With HSE06, we obtain for RhLaSr3O6(01-12) [#167] (terminated by half a layer of SrLa, with O beneath, from the bulk band edges) (remark: The ionisation energy lies outside the usual range, so it may be wrong) an IP of 2.27 eV.

Calculations on Ag and F on each other's sites in silver subfluoride (Ag2F) [P-3m1] (charge: 0) with r2SCAN yield a defect formation energy E_form of a closely spaced antisite pair of 1.50 eV.

With r2SCAN, we obtain for Ca on Al's site next to a vacancy of Al in wurtzite AlN [P63mc] (remark: the host may rearrange around Ca_Al–v_Al(-1); Ca_Al–v_Al can rearrange into a lower defect) a charge-state transition level (−2/−1) referenced to the VBM of 1.74 eV.

Calculations on the vacancy–Be complex (V_{Al}–Be_{Al}) in AlAs with HSE06 (remark: the host may rearrange around Be_Al–v_Al(0); Be_Al–v_Al can rearrange into a lower defect; v_Al(+1) can rearrange into a lower defect; v_Al can rearrange into a lower defect) yield a binding energy of the complex for (Be_{Al}–V_{Al})^0 formed from Be_{Al}^-1 + V_{Al}^+1 (> 0 is attractive) of 1.08 eV.

Calculations on a Hf interstitial (Hf_{i}) in TiHf2S6 [#12] with r2SCAN+rVV10 with HSE06 band edges (remark: further charges may be stable) yield a charge-state transition level (+3/+4) referenced to the VBM of 1.23 eV, a charge-state transition level (+3/+4) under the CBM of 0.08 eV, a charge-state transition level (+2/+3) referenced to the VBM of 1.26 eV, a charge-state transition level (+2/+3) under the CBM of 0.04 eV, a charge-state transition level (+1/+2) referenced to the VBM of 1.29 eV and a charge-state transition level (+1/+2) under the CBM of 0.02 eV.

Calculations on CoTiSi(100) [#62] (Co-terminated, with Si beneath) with r2SCAN yield a workfunction of 4.87 eV.

With r2SCAN+U, we obtain for MnMgGe2O6(110) [#15] (O-terminated, with Mn beneath) a mean in-plane tensile surface stress of 1.7 N/m.

Calculations on the Cd vacancy (V_{Cd}) in CdK2O2 [#60] (optimal growth conditions for forming the defect) with r2SCAN with HSE06 band edges yield a ΔHf (EF = E_VBM + Eg/2) of 1.84 eV.

With r2SCAN+rVV10 with HSE06 band edges, we obtain for a N-for-S substitution (N_{S}) in Ni3Cs2S4 [#194] (4e (0, 0, 0.15), under optimal growth conditions for forming this defect) a ΔHf (EF = E_VBM + Eg/2) of 2.24 eV.

Calculations on MgK6O4(10-10) [#186] (K-terminated, with 2 K beneath) with r2SCAN (remark: The ionisation energy lies outside the usual range, so it may be wrong) yield a mean in-plane tensile surface stress of 0.2 N/m.

With r2SCAN, we obtain for the (110) surface of Ca3Ni4Ga4 [I-43m] (ending in half a plane of Ca over Ga) a mean in-plane tensile surface stress of 1.1 N/m.

With HSE06, we obtain for the F–Sn complex (F_{i}–Sn_{In}) in ZnGaInO4 [#10] (ordered alloy phase) (remark: Sn_In–F_i(0) is lower with its parts further apart; Sn_In–F_i can rearrange into a lower defect; shallow levels aren't counted) a most negative stable charge state of 0 e.

Calculations on a F-for-S substitution (F_{S}) in Mg5SeS4 [#139] (4e (0, 0, 0.1), under optimal growth conditions for forming this defect) with r2SCAN with HSE06 band edges yield a formation energy in the +1 charge state with the Fermi level at the valence band maximum of -1.51 eV, a formation energy in the 0 charge state with the Fermi level at the valence band maximum of 1.91 eV and a formation energy in the -1 charge state with the Fermi level at the valence band maximum of 5.49 eV.

Calculations on Co2ScSi2(101) [#139] (terminated by half a layer of Sc, with Co beneath) with r2SCAN yield a workfunction of 3.81 eV.

With r2SCAN with HSE06 band edges, we obtain for Al on the Sc site (Al_{Sc}) in Al4Sc2Sr6O15 [#5] (remark: further charges may be stable) a charge-state transition level (0/+1) referenced to the VBM of 1.04 eV, a charge-state transition level (0/+1) under the CBM of 4.73 eV, a charge-state transition level (−2/0) referenced to the VBM of 5.30 eV and a charge-state transition level (−2/0) under the CBM of 0.48 eV.

Calculations on a Ta-for-Al substitution (Ta_{Al}) in α-Al2O3 with r2SCAN with HSE06 band edges yield a zero-phonon energy for hole capture at a centre of charge +1 of 4.52 eV, a lattice relaxation energy for hole capture by the +1 charge state of 1.19 eV, an average phonon energy for hole capture in charge state +1 of 93 meV, a lower bound to the Huang-Rhys S factor for hole capture at a centre in charge state +1 of 12.8, a classical barrier for nonradiative hole capture in charge state +1 of 2.34 eV and a PL peak position for radiative hole capture by the +1 charge state of 3.34 eV.

With r2SCAN+rVV10, we obtain for PbC2O4·2H2O(100) [#62] (terminated by 2 O, with PbH2 beneath) a Δz of surface O (positive away from the slab center) of -0.43 Å.

With r2SCAN, we obtain for C on O's site next to F on O's site in monoclinic ZrO2 [P21/c] (remark: C_O–F_O(+7) may not be converged; C_O(+6) may not be converged) a binding energy of the complex for (C_{O}–F_{O})^+7 formed from C_{O}^+6 + F_{O}^+1 (> 0 is attractive) of -0.63 eV.

Calculations on the (110) surface of ZrSe3 [Cmcm] (ending in Se over Zr) with r2SCAN+rVV10 yield a γ_surf of 0.40 J m⁻².

Calculations on P on Si's site in MgGa2SiAs4 [I-42m] with r2SCAN with HSE06 band edges yield a charge-state transition level (0/+1) referenced to the VBM of 1.43 eV, a charge-state transition level (0/+1) under the CBM of 0.12 eV, a charge-state transition level (−1/0) referenced to the VBM of 1.46 eV and a charge-state transition level (−1/0) under the CBM of 0.10 eV.

Calculations on Se on Hg's site in HgBeSe2 [Pna21] with HSE06 yield a charge-state transition level (+1/+2) referenced to the VBM of 0.12 eV, a charge-state transition level (+1/+2) under the CBM of 1.79 eV, a charge-state transition level (0/+1) referenced to the VBM of 0.37 eV, a charge-state transition level (0/+1) under the CBM of 1.54 eV, a charge-state transition level (−2/0) referenced to the VBM of 1.44 eV and a charge-state transition level (−2/0) under the CBM of 0.48 eV.

With r2SCAN with HSE06 band edges, we obtain for an O-for-S substitution (O_{S}) in tetragonal Al2S3 (Wyck. 16h, x/a = 0, y/b = 0.01, z/c = 0.08, allowed chemical potentials that minimize the defect's E_f) a formation energy in the 0 charge state with the Fermi level at the valence band maximum of 0.87 eV.

With r2SCAN, we obtain for the neutral Ge vacancy (V_{Ge}) in GeNb3S6 [#193] (germanium-rich environment) a ΔEf without atomic relaxation of 0.44 eV and a Δμ_tot of 0.0 μ_B.

With r2SCAN, we obtain for an isolated Ga impurity in L12 Al3Sc [#221] (remark: it replaces Al; with a chemical potential of -0.33 eV for the replaced atom) an impurity solution energy relative to its pure element of -0.40 eV.